Formula	Symmetry	Case	Theory	Remark	¹⁷⁷Hf A-tensor eigenvalue of smallest magnitude [MHz]	Intermediate-magnitude principal value of the ¹⁷⁷Hf hyperfine tensor [MHz]	¹⁷⁷Hf A-tensor eigenvalue of largest magnitude [MHz]
HfO2 (hafnium oxide)	No. 29	(C_{O}–Ti_{Hf}) defect complex, charge -1, spin 1/2, on the O site with 3 Hf at a mean 2.10 Å, about C1 symmetry, nucleus: Hf with 6 O at 2.03 to 2.29 Å and 1 C at 2.25 Å, 2.25 Å from the atom with the most spin	HSE	hardly checked against measurements for such a metal; this charge is never the stable one; the electron may be partly the host's own; the isotropic part lacks core polarization	-3.63	-6.92	-7.26